Relaxed structures from a DFT study of Al on Si's site near the interface of SiO2 on the polar faces of Al0.25Ga0.75N

They can include metastable forms and reference structures, such as a clean host or a free molecule. Learned potentials proposed many of the starting structures, and made any amorphous part.

A periodic cell (Al21Ga59H6N75O73Si32, charge +1), relaxed in HSE06:
266
Lattice="11.4786 0 0 -0.4415 11.4701 0 0.8757 -0.6175 24.9292" pbc="T T T"
N 2.264 8.831 0.435
N 8.432 7.181 0.513
N 9.352 4.152 0.671
N 6.195 4.864 0.742
N 3.248 5.695 0.729
N 0.114 6.443 0.675
N 5.362 7.915 0.7
N 4.571 11.053 0.653
N 10.711 9.557 0.828
N 7.715 10.33 0.828
N 1.82 0.387 0.873
N 10.32 1.127 0.927
N 7.176 1.889 0.874
N 0.989 3.379 0.851
N 4.087 2.679 0.978
Ga 10.249 7.703 1.23
Ga 11.108 4.696 1.323
Ga 7.981 5.395 1.259
Ga 1.871 7.014 1.258
Ga 7.164 8.512 1.321
Ga 4.037 9.265 1.258
Al 1.005 10.039 1.3
Ga 6.759 0.089 1.414
Ga 3.676 0.845 1.358
Ga 8.967 2.394 1.407
Ga 2.735 3.961 1.45
Al 4.974 6.147 1.386
Al 9.435 10.847 1.424
Al 0.536 1.647 1.468
Ga 5.864 3.157 1.524
N 7.993 5.447 3.236
N 1.934 7.012 3.241
N 10.236 7.719 3.201
N 4.065 9.223 3.232
N 1.063 9.977 3.202
N 6.734 0.09 3.33
N 3.682 0.851 3.303
N 0.587 1.642 3.322
N 8.933 2.408 3.343
N 11.13 4.693 3.268
N 4.969 6.213 3.278
N 7.116 8.488 3.256
N 9.4 10.791 3.294
N 5.869 3.203 3.422
N 2.767 3.996 3.37
Ga 1.902 0.324 3.889
Ga 10.28 1.123 3.921
Ga 0.986 3.441 3.946
Ga 9.357 4.213 3.921
Al 6.283 4.976 3.929
Al 3.223 5.751 3.912
Ga 0.127 6.48 3.868
Ga 8.475 7.22 3.886
Al 5.386 7.982 3.874
Al 2.341 8.752 3.889
Ga 10.738 9.498 3.858
Ga 7.625 10.27 3.925
Ga 4.531 11.017 3.938
Ga 7.177 1.882 3.984
Ga 4.082 2.659 3.962
N 1.905 0.346 5.825
N 10.285 1.123 5.847
N 6.294 4.98 5.816
N 3.202 5.765 5.808
N 0.159 6.46 5.835
N 8.49 7.251 5.83
N 5.383 8.031 5.776
N 2.372 8.745 5.806
N 10.742 9.52 5.799
N 7.162 1.851 5.905
N 4.083 2.658 5.888
N 0.964 3.455 5.87
N 9.413 4.224 5.86
N 7.592 10.315 5.865
N 4.565 11.014 5.887
Al 11.153 4.708 6.447
Al 1.899 6.99 6.42
Ga 10.271 7.746 6.439
Ga 1.024 10.034 6.449
Ga 9.399 10.794 6.432
Al 6.738 0.097 6.478
Ga 3.669 0.852 6.478
Ga 0.58 1.636 6.457
Ga 8.954 2.41 6.453
Ga 5.867 3.197 6.495
Ga 2.751 3.97 6.456
Ga 8.05 5.471 6.51
Ga 4.981 6.253 6.504
Ga 7.146 8.512 6.489
Al 4.112 9.258 6.45
N 11.161 4.687 8.326
N 1.912 6.98 8.318
N 6.742 0.125 8.362
N 3.652 0.903 8.425
N 0.622 1.603 8.393
N 8.958 2.404 8.366
N 5.844 3.24 8.442
N 2.794 3.936 8.388
N 10.249 7.775 8.376
N 7.116 8.495 8.442
N 4.156 9.242 8.358
N 1.04 10.101 8.416
N 9.409 10.792 8.358
N 8.013 5.454 8.455
N 5.04 6.258 8.491
Al 4.099 2.695 8.946
Ga 0.099 6.483 8.926
Ga 2.367 8.77 8.916
Al 1.927 0.396 8.996
Ga 10.287 1.121 8.958
Ga 7.191 1.924 9.017
Ga 1.013 3.416 9.02
Ga 9.396 4.183 9.012
Ga 3.255 5.703 9.033
Ga 10.724 9.543 9.023
Ga 7.633 10.299 8.983
Ga 4.55 11.055 9.003
Al 6.303 4.963 9.135
Ga 8.491 7.248 9.087
Al 5.411 8.021 9.139
N 4.076 2.732 10.791
N 0.142 6.52 10.84
N 1.958 0.41 10.942
N 10.296 1.143 10.857
N 9.424 4.129 10.922
N 2.343 8.723 10.878
N 7.678 10.316 10.891
N 7.253 1.933 10.958
N 0.988 3.346 10.959
N 3.188 5.751 11.013
N 8.523 7.254 11.019
N 10.764 9.589 11.007
N 4.534 11.047 10.975
N 6.306 4.946 11.09
N 5.351 8.099 11.11
Al 1.856 6.977 11.196
Ga 3.771 0.984 11.419
Ga 1.087 10.076 11.362
Ga 6.784 0.138 11.51
Al 0.54 1.587 11.52
Al 9.015 2.391 11.538
Ga 11.188 4.704 11.503
Ga 9.41 10.864 11.515
Ga 5.821 3.097 11.591
Ga 2.739 3.913 11.654
Ga 8.151 5.429 11.662
Ga 10.306 7.752 11.718
Ga 7.221 8.562 11.657
Al 3.976 9.36 11.662
Ga 4.971 6.246 11.771
O 5.181 2.052 13.062
O 11.761 1.062 13.155
O 9.316 2.165 13.228
H 2.797 3.793 13.177
O 11.401 5.215 13.223
H 10.54 7.897 13.23
O 3.039 9.737 13.157
O 6.976 -0.102 13.27
O 8.716 5.334 13.374
O 7.635 8.933 13.407
O 4.989 6.136 13.592
O 9.171 11.084 13.623
Si 10.343 1.148 13.921
Si 7.614 10.429 13.976
Si 10.11 5.285 14.171
Si 5.31 2.284 14.672
Si 3.244 9.3 14.716
O 6.471 3.434 14.847
O 3.274 7.701 14.784
Si 4.191 6.376 14.966
O 10.21 4.007 15.149
O 4.671 9.909 15.101
O 3.829 2.685 15.193
O 3.109 5.197 15.239
O 10.156 6.553 15.206
O 10.667 1.498 15.469
O 7.186 10.562 15.531
O 5.721 0.993 15.553
O 1.231 3.243 15.629
O 2.074 9.776 15.749
Si 2.77 3.73 15.821
Si 5.635 10.929 15.877
Si 11.142 2.997 15.956
O 7.859 5.609 15.978
Si 7.204 4.1 16.135
O 5.166 6.59 16.277
Si 9.057 6.697 16.356
O 8.843 8.316 16.586
O 11.116 9.791 16.66
O 8.222 3.037 16.808
Si 1.188 9.593 17.082
O 5.997 4.295 17.203
O 0.636 7.041 17.224
O 2.992 3.777 17.399
Si 9.69 9.446 17.387
O 5.347 10.6 17.428
O 10.737 3.211 17.527
Si 5.628 5.81 17.638
O 8.813 10.778 17.699
O 9.512 6.224 17.85
O 1.427 8.122 17.882
Si 9.21 3.058 18.096
O 1.713 10.584 18.256
O 6.93 6.331 18.491
O 4.373 5.748 18.637
Si 3.24 4.591 18.754
Si 5.767 -0.382 18.938
O 9.193 1.675 18.905
Al 0.801 6.504 18.886
O 10.171 8.961 18.865
Si 8.802 0.132 19.032
Si 8.405 5.82 18.977
O 4.762 0.879 19.098
O 8.652 4.215 19.108
O 1.919 5.302 19.257
O 7.234 0.078 19.358
O 3.81 3.431 19.722
Si 2.008 -0.346 19.781
O 2.294 1.246 19.819
O 4.906 9.816 19.909
Si 3.797 1.864 19.96
Si 10.258 9.818 20.244
O 11.369 6.661 20.302
O 9.083 10.911 20.304
O 8.725 6.568 20.368
O 11.625 10.666 20.359
O 2.647 10.529 20.842
Si 10.077 7.078 21.111
Si 4.047 9.888 21.267
O 10.101 8.683 21.361
O 4.388 1.8 21.46
O 5.442 -0.498 22.215
O 3.716 8.643 22.24
O 10.017 6.431 22.624
Si 5.142 1.131 22.651
O 1.606 7.287 23.195
O 6.076 8.608 23.201
O 6.445 1.754 23.321
O 5.274 4.006 23.316
O 11.426 4.275 23.278
O 10.157 1.904 23.373
O 8.712 4.033 23.358
O 2.716 4.644 23.361
O 7.351 6.223 23.432
O 1.488 0.851 23.502
O 4.676 6.508 23.509
Si 2.711 8.37 23.532
O 7.681 10.874 23.497
Ga 1.165 5.557 23.642
O 8.65 8.326 23.567
O 2.05 9.872 23.602
O 10.269 10.348 23.625
Ga 6.984 3.634 23.739
Si 8.889 6.747 23.72
Ga 5.992 10.305 23.721
O 4.036 0.721 23.781
Si 10.161 3.449 23.782
Ga 11.224 0.587 23.883
Si 4.167 4.998 23.866
Si 6.102 7.189 23.863
Si 8.801 9.851 23.987
Si 2.647 -0.063 24.063
H 11.535 9.033 24.739
H 8.016 1.23 24.781
H 1.904 2.752 24.758
H 5.02 2.113 24.897

A periodic cell (Al21Ga59H6N75O73Si32, charge +1), relaxed in HSE06:
266
Lattice="11.4786 0 0 -0.4415 11.4701 0 0.8757 -0.6175 24.9292" pbc="T T T"
N 2.25 8.834 0.431
N 8.411 7.189 0.528
N 9.337 4.157 0.673
N 6.181 4.867 0.744
N 3.234 5.698 0.728
N 0.098 6.447 0.675
N 5.346 7.918 0.704
N 4.556 11.056 0.655
N 10.697 9.559 0.828
N 7.7 10.332 0.829
N 1.806 0.388 0.874
N 10.306 1.128 0.927
N 7.163 1.892 0.875
N 0.976 3.381 0.851
N 4.075 2.683 0.98
Ga 10.233 7.707 1.233
Ga 11.095 4.698 1.322
Ga 7.966 5.398 1.263
Ga 1.858 7.018 1.256
Ga 7.144 8.518 1.33
Ga 4.021 9.27 1.258
Al 0.992 10.04 1.298
Ga 6.745 0.093 1.414
Ga 3.662 0.848 1.358
Ga 8.954 2.396 1.407
Ga 2.722 3.964 1.449
Al 4.96 6.15 1.387
Al 9.421 10.85 1.423
Al 0.522 1.649 1.466
Ga 5.852 3.16 1.526
N 7.982 5.449 3.239
N 1.923 7.014 3.24
N 10.225 7.721 3.203
N 4.054 9.226 3.233
N 1.052 9.978 3.201
N 6.723 0.093 3.33
N 3.671 0.854 3.304
N 0.576 1.645 3.321
N 8.923 2.411 3.343
N 11.12 4.695 3.267
N 4.958 6.215 3.279
N 7.103 8.491 3.262
N 9.389 10.792 3.294
N 5.859 3.206 3.424
N 2.757 3.999 3.37
Ga 1.892 0.326 3.888
Ga 10.27 1.125 3.918
Ga 0.976 3.443 3.945
Ga 9.347 4.216 3.92
Al 6.272 4.978 3.931
Al 3.212 5.753 3.912
Ga 0.118 6.482 3.868
Ga 8.464 7.222 3.887
Al 5.374 7.984 3.876
Al 2.331 8.754 3.888
Ga 10.728 9.501 3.857
Ga 7.614 10.273 3.925
Ga 4.52 11.02 3.937
Ga 7.167 1.885 3.984
Ga 4.071 2.661 3.962
N 1.898 0.347 5.825
N 10.277 1.125 5.845
N 6.287 4.981 5.817
N 3.196 5.766 5.808
N 0.152 6.461 5.834
N 8.482 7.252 5.83
N 5.375 8.032 5.777
N 2.365 8.746 5.805
N 10.734 9.522 5.798
N 7.155 1.853 5.906
N 4.077 2.66 5.889
N 0.957 3.458 5.869
N 9.406 4.227 5.859
N 7.583 10.316 5.865
N 4.557 11.015 5.887
Al 11.146 4.71 6.447
Al 1.892 6.991 6.419
Ga 10.263 7.747 6.436
Al 4.105 9.258 6.449
Ga 1.017 10.034 6.446
Ga 9.39 10.796 6.428
Al 6.731 0.098 6.475
Ga 3.663 0.854 6.476
Ga 0.572 1.639 6.453
Ga 8.948 2.413 6.452
Ga 5.86 3.199 6.496
Ga 2.744 3.971 6.456
Ga 8.044 5.471 6.511
Ga 4.974 6.254 6.506
Ga 7.139 8.513 6.488
N 11.158 4.688 8.326
N 1.908 6.98 8.317
N 6.737 0.125 8.359
N 3.649 0.904 8.425
N 0.617 1.606 8.388
N 8.956 2.408 8.364
N 5.841 3.243 8.444
N 2.791 3.938 8.388
N 10.244 7.775 8.372
N 7.113 8.495 8.442
N 4.152 9.24 8.357
N 1.035 10.1 8.413
N 9.402 10.794 8.353
N 8.011 5.454 8.457
N 5.038 6.257 8.492
Al 4.096 2.698 8.945
Ga 0.095 6.484 8.924
Ga 2.364 8.769 8.914
Al 1.921 0.396 8.984
Ga 10.283 1.122 8.953
Ga 7.191 1.922 9.012
Ga 1.01 3.418 9.019
Ga 9.394 4.185 9.018
Ga 3.252 5.704 9.033
Ga 10.715 9.543 9.015
Ga 7.628 10.299 8.981
Ga 4.548 11.051 9
Al 6.303 4.966 9.139
Ga 8.488 7.248 9.086
Al 5.409 8.02 9.139
N 4.078 2.731 10.793
N 0.14 6.522 10.836
N 1.952 0.407 10.928
N 10.296 1.142 10.851
N 7.261 1.93 10.947
N 9.429 4.131 10.931
N 2.34 8.726 10.877
N 7.672 10.317 10.888
N 0.99 3.347 10.958
N 3.188 5.753 11.013
N 8.523 7.255 11.018
N 10.754 9.587 10.997
N 4.532 11.041 10.973
N 6.315 4.95 11.099
N 5.352 8.094 11.108
Al 1.854 6.978 11.198
Ga 1.074 10.074 11.336
Ga 3.764 0.976 11.385
Ga 6.78 0.142 11.512
Al 0.539 1.587 11.51
Al 9.019 2.389 11.535
Ga 11.196 4.708 11.509
Ga 9.404 10.866 11.51
Ga 5.834 3.098 11.581
Ga 2.741 3.915 11.656
Ga 8.165 5.434 11.678
Ga 10.304 7.754 11.716
Ga 7.221 8.563 11.653
Al 3.98 9.35 11.665
Ga 4.971 6.245 11.778
O 5.256 2.049 13.045
O 11.766 1.054 13.141
O 9.321 2.161 13.226
H 2.803 3.808 13.179
O 11.458 5.236 13.223
H 10.553 7.903 13.226
O 3.077 9.678 13.177
O 6.973 -0.125 13.268
O 8.783 5.381 13.38
O 7.648 8.921 13.403
O 4.975 6.148 13.6
O 9.173 11.08 13.613
Si 10.351 1.142 13.912
Si 7.621 10.416 13.972
Si 10.174 5.302 14.183
Si 5.368 2.284 14.65
Si 3.26 9.289 14.747
O 6.52 3.439 14.847
O 3.299 7.694 14.886
Si 4.218 6.365 15.002
O 3.866 2.674 15.112
O 10.271 4.004 15.135
O 4.667 9.931 15.143
O 10.235 6.554 15.248
O 3.135 5.186 15.289
O 10.694 1.488 15.456
O 7.202 10.549 15.529
O 5.772 1.008 15.552
O 1.281 3.218 15.634
O 2.053 9.781 15.733
Si 2.826 3.687 15.808
Si 11.188 2.98 15.948
Si 5.66 10.941 15.891
O 7.925 5.578 15.985
Si 7.264 4.071 16.145
O 5.229 6.548 16.289
Si 9.092 6.687 16.366
O 8.829 8.3 16.581
O 11.074 9.763 16.61
O 8.283 2.999 16.801
Si 1.148 9.629 17.056
O 6.07 4.261 17.225
O 3.137 3.645 17.373
Si 9.665 9.439 17.385
O 5.387 10.641 17.448
O 10.79 3.177 17.517
Si 5.682 5.771 17.656
O 8.784 10.761 17.717
O 1.333 8.099 17.801
O 9.576 6.252 17.858
Si 9.272 3.03 18.094
O 1.609 10.681 18.192
O 6.984 6.304 18.504
O 4.409 5.689 18.633
Si 3.256 4.544 18.691
O 9.256 1.654 18.92
O 10.186 8.954 18.852
Si 5.773 -0.335 18.955
O 1.879 5.271 18.987
Si 8.474 5.807 18.976
Si 8.803 0.128 19.056
O 4.746 0.912 19.102
O 8.716 4.202 19.085
O 2.015 8.26 19.126
Al 1.141 6.75 19.247
O 7.234 0.147 19.385
Si 1.983 -0.35 19.758
O 2.264 1.246 19.821
O 3.725 3.448 19.775
O 4.926 9.853 19.916
Si 3.757 1.87 19.974
Si 10.263 9.794 20.244
O 9.061 10.862 20.316
O 8.785 6.534 20.38
O 11.435 6.554 20.431
O 11.61 10.668 20.366
O 2.647 10.561 20.817
Si 10.117 7.038 21.154
Si 4.032 9.9 21.249
O 10.142 8.648 21.353
O 4.366 1.806 21.468
O 5.419 -0.492 22.224
O 3.697 8.65 22.22
Si 5.123 1.136 22.655
O 10.018 6.424 22.676
O 1.603 7.285 23.184
O 6.055 8.613 23.206
O 6.427 1.758 23.325
O 5.262 4.015 23.316
O 11.42 4.262 23.282
O 10.135 1.902 23.38
O 8.697 4.032 23.36
O 2.701 4.652 23.357
O 7.335 6.228 23.439
O 1.472 0.853 23.505
O 4.658 6.515 23.509
Si 2.703 8.374 23.521
O 7.663 10.88 23.502
Ga 1.146 5.558 23.645
O 8.633 8.332 23.56
O 2.041 9.876 23.597
O 10.252 10.348 23.623
Ga 6.97 3.634 23.74
Si 8.868 6.756 23.74
Ga 5.972 10.311 23.72
O 4.019 0.73 23.79
Si 10.146 3.448 23.784
Ga 11.209 0.586 23.881
Si 4.152 5.003 23.865
Si 6.084 7.194 23.866
Si 8.784 9.856 23.988
Si 2.633 -0.06 24.063
H 11.52 9.034 24.738
H 8.003 1.233 24.782
H 1.89 2.754 24.757
H 5.009 2.115 24.9

A periodic cell (Al21Ga59H6N75O73Si32, net moment 1 μB), relaxed in HSE06:
266
Lattice="11.4786 0 0 -0.4415 11.4701 0 0.8757 -0.6175 24.9292" pbc="T T T"
N 2.293 8.819 0.448
N 8.463 7.17 0.516
N 4.613 11.054 0.622
N 9.388 4.145 0.697
N 3.276 5.696 0.742
N 0.142 6.431 0.713
N 5.395 7.919 0.714
N 6.223 4.879 0.765
N 10.752 9.55 0.846
N 1.869 0.383 0.866
N 10.36 1.118 0.937
N 7.213 1.892 0.887
N 1.023 3.374 0.859
N 7.77 10.312 0.87
N 4.123 2.681 0.98
Ga 10.277 7.699 1.239
Ga 4.076 9.288 1.237
Ga 3.73 0.835 1.332
Ga 11.142 4.683 1.345
Ga 8.013 5.393 1.266
Ga 1.903 7.017 1.274
Ga 7.197 8.503 1.328
Al 1.048 10.039 1.294
Ga 6.785 0.078 1.378
Ga 9.003 2.381 1.415
Ga 2.772 3.956 1.446
Al 5.002 6.156 1.394
Al 9.479 10.841 1.443
Al 0.583 1.633 1.458
Ga 5.898 3.158 1.519
N 10.264 7.713 3.217
N 4.096 9.22 3.234
N 1.096 9.972 3.207
N 6.767 0.082 3.321
N 3.717 0.846 3.299
N 0.621 1.633 3.322
N 11.161 4.682 3.29
N 8.026 5.441 3.252
N 4.996 6.21 3.291
N 1.962 7.006 3.261
N 7.147 8.477 3.271
N 9.439 10.785 3.315
N 8.968 2.397 3.357
N 5.902 3.198 3.428
N 2.798 3.989 3.375
Ga 1.941 0.318 3.882
Ga 10.318 1.115 3.929
Ga 1.019 3.427 3.949
Ga 9.384 4.203 3.929
Al 6.311 4.969 3.93
Al 3.251 5.743 3.916
Ga 0.155 6.474 3.877
Ga 8.504 7.214 3.899
Al 5.413 7.981 3.875
Al 2.375 8.749 3.891
Ga 10.774 9.491 3.865
Ga 7.654 10.267 3.923
Ga 4.565 11.013 3.928
Ga 7.205 1.868 3.978
Ga 4.114 2.648 3.956
N 1.933 0.336 5.825
N 6.321 4.971 5.822
N 3.228 5.754 5.816
N 0.181 6.449 5.849
N 8.518 7.243 5.849
N 5.41 8.023 5.783
N 2.399 8.736 5.814
N 10.771 9.509 5.811
N 10.316 1.109 5.863
N 7.189 1.838 5.91
N 4.11 2.647 5.892
N 0.989 3.44 5.878
N 9.437 4.213 5.874
N 7.62 10.306 5.876
N 4.594 11.005 5.889
Al 1.922 6.98 6.421
Ga 9.429 10.778 6.445
Al 6.763 0.084 6.483
Ga 3.695 0.838 6.479
Ga 0.612 1.619 6.47
Ga 8.981 2.396 6.456
Ga 5.893 3.186 6.49
Ga 2.775 3.957 6.454
Al 11.179 4.694 6.452
Ga 8.076 5.461 6.518
Ga 5.007 6.245 6.503
Ga 10.299 7.74 6.456
Ga 7.171 8.504 6.496
Al 4.139 9.251 6.451
Ga 1.051 10.029 6.453
N 11.182 4.668 8.335
N 1.929 6.963 8.322
N 6.762 0.108 8.375
N 3.673 0.886 8.43
N 0.65 1.579 8.411
N 8.981 2.386 8.373
N 5.867 3.23 8.443
N 2.81 3.921 8.387
N 10.275 7.771 8.4
N 4.179 9.231 8.361
N 1.066 10.094 8.417
N 9.44 10.769 8.379
N 8.035 5.444 8.469
N 5.061 6.247 8.494
N 7.135 8.482 8.458
Al 4.117 2.679 8.934
Ga 0.116 6.464 8.932
Ga 2.383 8.761 8.907
Al 1.956 0.372 9.035
Ga 10.311 1.102 8.967
Ga 7.212 1.91 9.013
Ga 1.032 3.394 9.03
Ga 9.416 4.167 9.017
Ga 3.277 5.686 9.024
Ga 7.66 10.283 8.994
Ga 4.565 11.042 9.016
Al 6.321 4.955 9.136
Ga 8.514 7.24 9.099
Al 5.425 8.009 9.146
Ga 10.774 9.537 9.066
N 4.089 2.73 10.77
N 2.363 8.693 10.843
N 10.307 1.119 10.868
N 9.437 4.11 10.928
N 0.156 6.494 10.852
N 7.7 10.296 10.908
N 1.996 0.391 10.984
N 7.264 1.919 10.958
N 0.995 3.317 10.973
N 3.204 5.73 11.002
N 8.538 7.246 11.036
N 4.54 11.027 11
N 6.317 4.94 11.102
N 5.35 8.084 11.132
N 10.826 9.582 11.062
Al 1.876 6.957 11.162
Ga 6.8 0.119 11.507
Ga 3.808 0.999 11.473
Al 0.555 1.548 11.541
Al 9.029 2.371 11.541
Ga 11.202 4.68 11.518
Ga 1.173 10.053 11.526
Ga 9.437 10.837 11.535
Ga 5.83 3.085 11.561
Ga 2.752 3.899 11.64
Al 3.952 9.339 11.649
Ga 8.168 5.414 11.664
Ga 10.333 7.741 11.731
Ga 7.224 8.547 11.671
Ga 4.968 6.228 11.794
O 5.119 1.988 13.006
O 2.759 9.72 13.097
O 11.732 0.972 13.16
O 9.323 2.139 13.231
H 2.811 3.809 13.162
O 11.403 5.173 13.247
H 10.543 7.857 13.249
O 6.96 -0.072 13.273
O 8.722 5.291 13.375
O 7.559 8.924 13.434
O 4.926 6.117 13.622
O 9.111 11.05 13.694
Si 10.317 1.097 13.937
Si 7.533 10.416 14.013
Si 10.108 5.256 14.188
Si 5.237 2.276 14.615
O 3.217 7.714 14.749
Si 3.044 9.307 14.686
O 6.404 3.423 14.765
O 4.46 10.019 14.923
Si 4.116 6.377 14.99
O 3.747 2.701 15.071
O 10.194 3.998 15.191
O 10.126 6.545 15.203
O 3.016 5.211 15.274
O 5.639 1.019 15.533
O 10.649 1.464 15.473
O 6.98 10.499 15.54
O 1.186 3.225 15.686
Si 2.729 3.711 15.815
O 1.907 9.722 15.761
Si 5.432 10.927 15.834
O 7.785 5.587 15.899
Si 11.097 2.955 15.994
Si 7.145 4.076 16.063
O 5.064 6.578 16.326
Si 8.968 6.669 16.307
O 8.673 8.272 16.524
O 10.935 9.691 16.615
O 8.162 3.011 16.728
O 5.949 4.265 17.137
Si 1.004 9.533 17.108
Si 9.505 9.405 17.346
O 4.974 10.594 17.34
O 3.088 3.656 17.364
O 10.647 3.08 17.555
O 8.632 10.745 17.631
Si 5.579 5.751 17.656
O 9.46 6.201 17.779
O 1.223 8.11 17.879
Si 9.098 2.982 18.062
O 1.397 10.704 18.177
O 6.9 6.275 18.485
Si 3.137 4.529 18.709
O 4.364 5.606 18.691
O 9.933 8.927 18.837
Si 5.441 -0.429 18.886
O 8.945 1.602 18.864
O 1.793 5.342 18.914
Si 8.402 5.781 18.939
Si 8.522 0.061 18.957
O 4.491 0.859 19.112
O 8.584 4.169 19.053
O 6.946 -0.004 19.184
Al 1.254 6.929 19.195
Si 1.691 -0.339 19.742
O 3.479 3.401 19.803
O 2.703 7.837 19.834
O 4.556 9.734 19.77
O 2.12 1.188 20.025
Si 3.619 1.837 20.085
Si 9.974 9.821 20.197
O 11.236 10.823 20.238
O 8.811 6.49 20.323
O 8.703 10.8 20.258
O 11.486 6.81 20.366
Si 3.352 9.137 20.655
O 2.202 10.243 20.703
Si 10.113 7.095 21.092
O 9.961 8.7 21.334
O 4.384 1.87 21.499
O 3.606 8.513 22.122
O 5.742 -0.292 22.151
Si 5.249 1.152 22.623
O 10.029 6.452 22.61
O 6.049 8.627 23.207
O 5.333 4.173 23.261
O 11.455 4.273 23.295
O 1.554 7.301 23.266
O 6.452 1.923 23.386
O 10.201 1.904 23.4
O 8.761 4.084 23.408
O 2.734 4.678 23.371
O 7.348 6.237 23.431
O 1.536 0.82 23.507
Si 2.732 8.334 23.527
O 8.194 -0.576 23.595
O 4.635 6.594 23.571
O 8.648 8.319 23.607
O 2.145 9.858 23.604
Ga 6.013 10.366 23.581
Ga 7.003 3.704 23.744
Ga 1.172 5.559 23.681
Si 8.9 6.735 23.716
O 10.322 10.316 23.655
O 4.114 0.712 23.767
Si 10.194 3.449 23.809
Ga 11.269 0.567 23.886
Si 4.182 5.051 23.873
Si 6.108 7.222 23.873
Si 2.736 -0.068 24.04
Si 8.846 9.839 24.03
H 8.046 1.245 24.793
H 1.934 2.749 24.764
H 11.568 9.026 24.756
H 5.081 2.1 24.897
